First-principles data

r²SCAN and r²SCAN+rVV10 predicts that PO2F (No. 19) has an optical dielectric constant of 2.32, a lattice contribution to the static dielectric constant of 2.13, a refractive index n of 1.52, an optical birefringence of 0.076, a below-gap reflectance of 0.043 and an electronic dipole polarizability of 3.53 Å³ per formula unit.

r2SCAN gives K4PbF6 (R-3c) (remark: has imaginary modes) an optical dielectric constant of 2.20, a refractive index n of 1.48, an optical birefringence of 0.022, a below-gap reflectance of 0.038, an electronic dipole polarizability of 14.4 Å³ per formula unit and a maximum polar LO phonon wavenumber of 348 cm-1.

HSE06 gives PbSbF7 (No. 2) an optical dielectric constant of 2.56, a refractive index n of 1.60, an optical birefringence of 0.022, a below-gap reflectance of 0.053 and an electronic dipole polarizability of 9.93 Å³ per formula unit.

r2SCAN gives WO3 (No. 60) (remark: has imaginary modes) an optical dielectric constant of 5.30, a lattice contribution to the static dielectric constant of 84.4, a refractive index n of 2.30, an optical birefringence of 0.317, a below-gap reflectance of 0.156 and an electronic dipole polarizability of 7.60 Å³ per formula unit. When WO3 (P21/c) is measured, the electronic permittivity is 5 (300 K), the refractive index is 2.3 and the size of the birefringence is 0.42 (single crystal, 298 K, maximum birefringence, modified Chaulnes method).

r²SCAN and HSE06 predicts that RuInCa2O6 (No. 12) has an optical dielectric constant of 5.06, a lattice contribution to the static dielectric constant of 21.2, a refractive index n of 2.25, an optical birefringence of 0.044, a below-gap reflectance of 0.148 and an electronic dipole polarizability of 16.9 Å³ per formula unit.

HSE06 predicts that Ba2Gd(CO3)2F3 (Pbcn) has an optical dielectric constant of 2.67, a refractive index n of 1.63, an optical birefringence of 0.039, a below-gap reflectance of 0.058 and an electronic dipole polarizability of 16.8 Å³ per formula unit.

r²SCAN and PBEsol+U predicts that CrAgS2 (No. 160) has an optical dielectric constant of 11.4, a lattice contribution to the static dielectric constant of 7.60, a refractive index n of 3.38, an optical birefringence of 0.010, a below-gap reflectance of 0.295 and an electronic dipole polarizability of 13.6 Å³ per formula unit.

PBEsol+U predicts that RhPtCa2O6 (No. 12) has an optical dielectric constant of 12.0, a lattice contribution to the static dielectric constant of 7.45, a refractive index n of 3.47, an optical birefringence of 2.135, a below-gap reflectance of 0.305 and an electronic dipole polarizability of 20.8 Å³ per formula unit.

HSE06 gives VTlO3 (No. 57) an optical dielectric constant of 4.07, a refractive index n of 2.02, an optical birefringence of 0.059, a below-gap reflectance of 0.114 and an electronic dipole polarizability of 10.1 Å³ per formula unit.

HSE06 predicts that Ca3P2S8 (P-3m1) has an optical dielectric constant of 4.90, a refractive index n of 2.21, an optical birefringence of 0.019, a below-gap reflectance of 0.143 and an electronic dipole polarizability of 39.2 Å³ per formula unit.

r²SCAN and HSE06 gives ZnAg3F6 (No. 14) an optical dielectric constant of 3.19, a lattice contribution to the static dielectric constant of 6.09, a refractive index n of 1.79, an optical birefringence of 0.201, a below-gap reflectance of 0.080 and an electronic dipole polarizability of 13.7 Å³ per formula unit.

HSE06 gives SrY2RhO6 (P21/c) an optical dielectric constant of 4.64, a refractive index n of 2.15, an optical birefringence of 0.164, a below-gap reflectance of 0.134 and an electronic dipole polarizability of 17.8 Å³ per formula unit.

HSE06 gives LiSO3F (No. 12) an optical dielectric constant of 2.09, a refractive index n of 1.44, an optical birefringence of 0.038, a below-gap reflectance of 0.033 and an electronic dipole polarizability of 4.64 Å³ per formula unit.

r2SCAN gives half-Heusler SnRhTa an optical dielectric constant of 18.3, a lattice contribution to the static dielectric constant of 8.35, a refractive index n of 4.28, an optical birefringence of 0.000, a below-gap reflectance of 0.386 and an electronic dipole polarizability of 11.9 Å³ per formula unit.

HSE06 gives CoGeTeO6 (No. 163) an optical dielectric constant of 3.81, a refractive index n of 1.95, an optical birefringence of 0.144, a below-gap reflectance of 0.104 and an electronic dipole polarizability of 11.2 Å³ per formula unit.

HSE06 gives Sr2OI2 (No. 72) an optical dielectric constant of 3.66, a refractive index n of 1.91, an optical birefringence of 0.024, a below-gap reflectance of 0.098 and an electronic dipole polarizability of 17.5 Å³ per formula unit.